Computed values

Formula; Symmetry; Theory; Result
Sc2ZnGa3; Fmmm; DFT-r2SCAN; "electrons per atom (filled shells, Ga 4p) 2.6; band centre from the Fermi level (filled shells, Ga 4p) -3.25 eV"
rhodium indium antimonide Rh3In2Sb; Cmcm; DFT-r2SCAN; "electrons per atom (filled shells, Rh 4d) 8.5; band centre from the Fermi level (filled shells, Rh 4d) -2.17 eV; electrons per atom (filled shells, In 5s) 1.2; band centre from the Fermi level (filled shells, In 5s) -5.52 eV; electrons per atom (filled shells, In 5p) 1.8; band centre from the Fermi level (filled shells, In 5p) -2.98 eV"
AsBa3N; P63/mmc; r2SCAN+rVV10; "electrons per atom (filled shells, N 2p) 4.7; band centre from the valence band top (filled shells, N 2p) -1.30 eV"
YMg5 intermetallic; P-62m; DFT-r2SCAN; "electrons per atom (filled shells, Y 4d) 2.8; band centre from the Fermi level (filled shells, Y 4d) -1.32 eV"
Cl2HK3O6PdS2; Cmc21; DFT-r2SCAN; "electrons per atom (filled shells, S 3p) 1.9; band centre from the valence band top (filled shells, S 3p) -6.62 eV; electrons per atom (filled shells, Cl 3p) 5.6; band centre from the valence band top (filled shells, Cl 3p) -1.96 eV; electrons per atom (filled shells, O 2p) 4.9; band centre from the valence band top (filled shells, O 2p) -3.37 eV"
Nb2Mn3Ir intermetallic; P63/mmc; DFT-r2SCAN; "electrons per atom (filled shells, Nb 4d) 4.3; band centre from the Fermi level (filled shells, Nb 4d) -2.14 eV; electrons per atom (filled shells, Mn 3d) 5.7; band centre from the Fermi level (filled shells, Mn 3d) -2.89 eV; electrons per atom (filled shells, Ir 5d) 7.9; band centre from the Fermi level (filled shells, Ir 5d) -3.74 eV"
Ir5ZnGa4 intermetallic; P4/mmm; DFT-r2SCAN; "electrons per atom (filled shells, Ga 4p) 2.2; band centre from the Fermi level (filled shells, Ga 4p) -5.45 eV"
AgV6O15; P-1; r2SCAN+U; "electrons per atom (filled shells, Ag 4d) 9.8; band centre from the Fermi level (filled shells, Ag 4d) -2.21 eV; electrons per atom (filled shells, V 3d) 2.9; band centre from the Fermi level (filled shells, V 3d) -5.08 eV; electrons per atom (filled shells, O 2p) 4.7; band centre from the Fermi level (filled shells, O 2p) -4.46 eV"
SrPd4P6; C2/c; DFT-r2SCAN; "electrons per atom (filled shells, Pd 4d) 9.1; band centre from the valence band top (filled shells, Pd 4d) -3.90 eV; electrons per atom (filled shells, P 3p) 3.6; band centre from the valence band top (filled shells, P 3p) -3.79 eV"
NbVRh2; P4/mmm; DFT-r2SCAN; "electrons per atom (filled shells, Nb 4d) 4.2; band centre from the Fermi level (filled shells, Nb 4d) -2.47 eV; electrons per atom (filled shells, V 3d) 3.8; band centre from the Fermi level (filled shells, V 3d) -2.40 eV; electrons per atom (filled shells, Rh 4d) 8.2; band centre from the Fermi level (filled shells, Rh 4d) -3.30 eV"
HfNi4Ir intermetallic; F-43m; DFT-r2SCAN; "electrons per atom (filled shells, Hf 5d) 3.2; band centre from the Fermi level (filled shells, Hf 5d) -2.99 eV; electrons per atom (filled shells, Ni 3d) 8.8; band centre from the Fermi level (filled shells, Ni 3d) -2.06 eV; electrons per atom (filled shells, Ir 5d) 8.1; band centre from the Fermi level (filled shells, Ir 5d) -2.79 eV"
Heusler Ni2MnSn; Fm-3m; DFT-r2SCAN; "electrons per atom (filled shells, Sn 5p) 3.3; band centre from the Fermi level (filled shells, Sn 5p) -4.33 eV"